DFT results

With r²SCAN+rVV10, we obtain for As2BaCd2 (I4/mmm, #139) a B_0 of 50 GPa.
With r²SCAN+rVV10, we obtain for K2Sc9Te10 (P-3m1) a B_0 of 49 GPa.
With r²SCAN+rVV10, we obtain for B3Ba4N6Na (Im-3m, #229) a B_0 of 71 GPa.
Calculations on Al14BCo16Si (Cmmm, #65) with r²SCAN yield a B_0 of 191 GPa.